First-principles data

* AgAuHg2Te2I2 (Pmc21): r2SCAN0 (remark: doubtful: it includes the strain energy of another functional's geometry) ΔE_mix vs. Pmma AgHgTeI and Pmma AuHgTeI -3.918 meV/atom